Computed values

Formula & Symmetry & Functional & Shear modulus [GPa] & Young's modulus [GPa] \\
\hline
NaAl$_3$Si$_3$O$_{11}$ & No. 9 & r²SCAN & 31 & 80 \\
TmMn$_6$InSn$_5$ & No. 187 & r²SCAN & 49 & 119 \\